First-principles data

At the PET-OMat-S (machine-learned potential) level, LaMnPtGe2 (space group I-4m2) shows a mean atomic volume of 19 Å³/atom.
At the WC level, LaLiCdAs2 (space group P3m1) shows a calculated direct band gap of 0.973 eV.